Computed values

| Formula | Symmetry | Functional | a-axis length [Å] | Cell length c [Å] | Density ρ [g/cm3] | Mean nearest-neighbor separation [Å] | expt. |
|---|---|---|---|---|---|---|---|
| rhombohedral KNaCl$_{2}$ | R-3m | PBE | 4.249 | 21.06 | 2.012 | 2.966 | Na0.5K0.5Cl (alloy, Fm-3m): density 2.0368 g/cm³ (directly measured bulk density, includes Schottky defects) |